DFT results

[transition-state theory on optB88-vdW//r2SCAN+rVV10] amorphous SiO2 surface with an OH density of 4.1 nm⁻², MoCl5 adsorbed on a full inhibitor layer of (dimethylamino)dimethyl(3,3,3-trifluoropropyl)silane (bound by SiMe2(C2H4CF3)(NMe2) + H* → SiC5H10F3* + C2H7N; 2.1 per nm²), less one molecule per cell,, surface cell area 1.45 nm² (remark: not checked against measurements; one patch of a glass that a learned potential made; the slab has a lower form; with estimated vibrations): Arrhenius activation energy of molecular desorption at 400 °C = 1.04 eV, log10[k_des,mol (s⁻¹)] at 250 °C = 7.8, log10[k_des,mol (s⁻¹)] at 400 °C = 10.0, log10[k_des,mol (s⁻¹)] at 550 °C = 11.4
[transition-state theory on r2SCAN+rVV10] clean Ru(0001) surface, tricarbonyl(trimethylenemethane)ruthenium adsorbed on a full inhibitor layer of p-toluidine (bound by toluidine → C7H8N* + ½ H2; 1.9 per nm²), surface cell area 1.57 nm² (remark: not checked against measurements; it binds more strongly between the inhibitors; rates may be too high at low temperature; with estimated vibrations): Arrhenius activation energy of molecular desorption at 250 °C = 0.49 eV, log10 of the pre-exponential for desorption of the adsorbed molecule without reaction, in s⁻¹, at 250 °C = 17.6, log10[k_des,mol (s⁻¹)] at 150 °C = 11.7, log10[k_des,mol (s⁻¹)] at 250 °C = 12.9
[transition-state theory on ωB97M-V//r2SCAN+rVV10] amorphous HfO2 with 6.7 OH per nm², B2H6 adsorbed, 1.19 nm² cell (remark: not checked against measurements; one patch of a glass that a learned potential made): Arrhenius activation energy of molecular desorption at 250 °C = 0.52 eV, log10[k_des,mol (s⁻¹)] at 150 °C = 9.0, log10[k_des,mol (s⁻¹)] at 250 °C = 10.2, log10[k_des,mol (s⁻¹)] at 350 °C = 11.0, log10[k_des,mol (s⁻¹)] at 450 °C = 11.6
[transition-state theory on r2SCAN+rVV10] clean W(110) surface, pentakis(dimethylamido)tantalum adsorbed on a full inhibitor layer of aniline (bound by aniline → C6H6N* + ½ H2; 2.7 per nm²), less one molecule per cell,, surface cell area 1.48 nm² (remark: not checked against measurements; with estimated vibrations): Arrhenius activation energy of molecular desorption at 250 °C = 1.02 eV, log10 of the pre-exponential for desorption of the adsorbed molecule without reaction, in s⁻¹, at 250 °C = 19.6, log10[k_des,mol (s⁻¹)] at 150 °C = 7.5, log10[k_des,mol (s⁻¹)] at 250 °C = 9.8, log10[k_des,mol (s⁻¹)] at 350 °C = 11.4
[transition-state theory on rev-vdW-DF2//r2SCAN+rVV10] bare TiN(100), MoCl5 adsorbed on a full inhibitor layer of butanoic acid (bound by nPrCOOH → C4H7O2* + ½ H2; 5.6 per nm²), 1.78 nm² cell (remark: not checked against measurements; each molecule is taken to wait as the bound ion; the adsorbed precursor is ionized, so this holds only at about one per cell; with estimated vibrations): Arrhenius activation energy of molecular desorption at 400 °C = 1.18 eV, log10[k_des,mol (s⁻¹)] at 250 °C = 5.4, log10[k_des,mol (s⁻¹)] at 400 °C = 8.0, log10[k_des,mol (s⁻¹)] at 550 °C = 9.6